* α-quartz SiO2(0001) with 9.7 geminal silanols per nm², etch step (*O)SiF3 + MeOH(g) → *OH + SiF3(OCH3)(g) (MeOH breaking the last Si-O back bond; once the site has reacted with 1 HF), 1.44 nm² cell: transition-state theory on rev-vdW-DF2//r²SCAN+rVV10 (remark: r2SCAN+rVV10 missed its lab check on barriers) log₁₀[r(1 Torr, 25 °C)/s⁻¹] for reaction from the gas phase (r per free site) -8.8, log₁₀[r(1 Torr, 250 °C)/s⁻¹] for reaction from the gas phase (r per free site) -4.8, log₁₀[r(1 Torr, 600 °C)/s⁻¹] for reaction from the gas phase (r per free site) -2.5, log base 10 of the per-second reaction rate constant of the adsorbed species at 25 °C -4.5, log base 10 of the per-second reaction rate constant of the adsorbed species at 250 °C 3.3, log base 10 of the per-second reaction rate constant of the adsorbed species at 600 °C 7.5
* (111) surface of silicon with every outermost atom terminated by a single hydrogen atom, etch step (*Si)SiHCl2 + HCl(g) → *SiH + SiHCl3(g) (HCl breaking the last Si-Si back bond), in-plane cell area of 1.15 nm²: transition-state theory on RPBE//r²SCAN+rVV10 (remark: r2SCAN+rVV10 missed its lab check on barriers) log₁₀[r(1 Torr, 25 °C)/s⁻¹] for reaction from the gas phase (r per free site) -27.3, log₁₀[r(1 Torr, 250 °C)/s⁻¹] for reaction from the gas phase (r per free site) -14.5, log₁₀[r(1 Torr, 600 °C)/s⁻¹] for reaction from the gas phase (r per free site) -7.5